[rev-vdW-DF2//r²SCAN+rVV10] NH2 on Ge(100)(2×1) with a single SH and a single H on each dimer, the SH groups aligned on one side of the row, coverage 0.78 per nm², reacted: NH3 (with H from the surface, on Ge) (remark: not checked against measurements; electrons probably enter the slab's conduction band, so it's sensitive to the cell and method; other products may be lower): adsorption energy with surface reaction, referenced to the gas-phase molecule (exothermic negative) = -2.51 eV
[RPBE-D3//r²SCAN+rVV10] Hf(NMe2)4 adsorbed on GaAs(110), with one OH on each top Ga and one H on each top As, coverage 0.74 per nm², reacted: HfC8H26N4 (with H2 from the surface, on O) (remark: not checked against measurements; the surface is metastable, as it has a lower form; other products may be lower): adsorption energy with surface reaction, referenced to the gas-phase molecule (exothermic negative) = -3.76 eV
[rev-vdW-DF2//r²SCAN+rVV10] F2 on a-HfO2 with 6.7 F per nm², coverage 0.84 per nm², reacted: split into 2 × F (on Hf), 1 F-F bond opened (remark: not checked against measurements; one small patch, and a learned potential made the glass; the surface is metastable, as it has a lower form; other products may be lower): adsorption energy with surface reaction, referenced to the gas-phase molecule (exothermic negative) = -3.61 eV
[rev-vdW-DF2//r²SCAN+rVV10] Si(100)-(2×1) with one F on each dimer atom and adsorbed NF3, coverage 0.85 per nm², reacted: split into N (on Si) and 3 × F (on Si), 3 F-N bonds opened (remark: not checked against measurements; other products may be lower): adsorption energy with surface reaction, referenced to the gas-phase molecule (exothermic negative) = -11.76 eV
[rev-vdW-DF2] N2H4 on unpassivated, bare Ti(0001), coverage 0.84 per nm², reacted: split into 2 × NH2 (on Ti), 1 N-N bond opened (remark: the same calculation in r2SCAN+rVV10 missed its lab check; the program warned about an electronic state; other products may be lower): adsorption energy with surface reaction, referenced to the gas-phase molecule (exothermic negative) = -5.39 eV
[HSE06-D3//r²SCAN+rVV10] NH2 adsorbed on α-cristobalite SiO2(101) with 4.9 OCH3 per nm², coverage 0.61 per nm², reacted: split into CH4N (with CH3 from the surface, unbound) and H (on O), 1 N-H bond opened (remark: not checked against measurements; other products may be lower): adsorption energy with surface reaction, referenced to the gas-phase molecule (exothermic negative) = -1.07 eV
[r²SCAN+rVV10] acetylacetone (enol) adsorbed on bare α-Al2O3(1-102), coverage 0.82 per nm², reacted: split into C5H7O2 (on Al) and H (on O), 1 O-H bond opened (remark: other products may be lower): adsorption energy with surface reaction, referenced to the gas-phase molecule (exothermic negative) = -3.03 eV
[rev-vdW-DF2//r²SCAN+rVV10] N2H4 adsorbed on GaN(0001), with OH on three in four of the top Ga atoms and H2O on the rest, coverage 0.95 per nm², reacted: N2H5 (with H from the surface, unbound) (remark: not checked against measurements; the slab has an unscreened polarization field; the surface is metastable, as it has a lower form; other products may be lower): adsorption energy with surface reaction, referenced to the gas-phase molecule (exothermic negative) = -1.00 eV
[rev-vdW-DF2//r²SCAN+rVV10] H2O2/Cu2O(111), clean surface, coverage 0.81 per nm², reacted: split into 2 × OH (on Cu), 1 O-O bond opened (remark: other products may be lower): adsorption energy with surface reaction, referenced to the gas-phase molecule (exothermic negative) = -3.05 eV
[r²SCAN+rVV10] WF6 on wurtzite ZnO(0001) fluorinated with 5.6 nm⁻² bridging F, coverage 0.92 per nm², reacted: split into WF5 (on O and Zn) and F (on Zn), 1 W-F bond opened (remark: not checked against measurements; the slab has an unscreened polarization field; other products may be lower): adsorption energy with surface reaction, referenced to the gas-phase molecule (exothermic negative) = -2.07 eV
[ωB97M-V//r²SCAN+rVV10] SiMe4 adsorbed on bare β-Si3N4(0001), coverage 0.67 per nm², reacted: split into SiC4H9 (on Si) and 3 × H (on N), 3 C-H bonds opened (remark: not checked against measurements; the surface is metastable, as it has a lower form; other products may be lower): adsorption energy with surface reaction, referenced to the gas-phase molecule (exothermic negative) = -7.97 eV
[RPBE] O2 adsorbed on bare Nb(110), coverage 0.81 per nm², reacted: split into 2 × O (on Nb), 1 O-O bond opened (remark: the same calculation in r2SCAN+rVV10 missed its lab check): adsorption energy with surface reaction, referenced to the gas-phase molecule (exothermic negative) = -8.92 eV
[HSE06-D3//r²SCAN+rVV10] MoF6/hydroxylated bixbyite In2O3(111), bridging OH density 3.4 nm⁻², coverage 0.56 per nm², reacted: split into MoOF5 (with O from the surface, on In) and F (on In), 1 Mo-F bond opened (remark: not checked against measurements; other products may be lower): adsorption energy with surface reaction, referenced to the gas-phase molecule (exothermic negative) = -3.31 eV
[r²SCAN+rVV10] ClF3 adsorbed on bare InP(110), coverage 0.68 per nm², reacted: split into Cl (on In and P), 2 × F (on In) and F (on P), 3 Cl-F bonds opened (remark: this method missed its lab check; other products may be lower): adsorption energy with surface reaction, referenced to the gas-phase molecule (exothermic negative) = -8.84 eV